## Sc3In3Y2N8 (Pm, No. 6)
LDA results
remark: doubtful: it includes the strain energy of another functional's geometry
formation energy referenced to the P21/m phases of Sc3YN4 and In3YN4: 44.52 meV/atom